First-principles data

formula; symmetry; experimental value; theory; result
monoclinic La3NiGa; #12; -; r2SCAN; ΔEf -0.4 eV/atom
tetragonal MgPd2Al9; #141; -; r2SCAN; calculated band gap Eg 0.0 eV
orthorhombic Se; #20; Se (trigonal, P3121): hole mass = 1.4 m_e (density-of-states); r2SCAN+rVV10; "DOS effective mass md* of the conduction band 2.3 m₀; effective conduction band density of states (300 K) 8.6e+19 per cm³; energy separation to the next conduction band 0.04 eV; hole mass 0.99 m₀; valence-band density-of-states effective mass 2.2 m₀; effective density of states at the valence band edge at 300 K 8.1e+19 per cm³"
monoclinic Na2Hf2SnTe6; #12; -; r2SCAN+rVV10; "Te 5p electron count per atom (filled states) 4.6; Te 5p-band center vs. VBM (occupied states) -2.49 eV"